Formula	Symmetry	Method	Remark	Energy of mixing from Ba2HgAs2 and Ba2HgP2 in the Cmc21 structure [meV/atom]
Ba$_{4}$Hg$_{2}$As$_{3}$P	Cm, #8	M06-SX	doubtful: it includes the strain energy of another functional's geometry	-1.108